At the r2SCAN level, the (112̄0) surface plane of Hf₂AlN MAX phase (7.9 Å thick film) shows a mean density of states in a window of roughly ±0.2 eV centred on E_F of 0.517 states/eV per atom. At the PBEsol level, the (110) surface plane of Heusler VNi₂Ga (4.0 Å thick film) shows a mean density of states in a window of roughly ±0.2 eV centred on E_F of 0.877 states/eV per atom.